- ordered Mg0.2Zn0.8O (#71), +1% equibiaxial strain in (001): r2SCAN meta-GGA volume per atom 9.8 Å³ per atom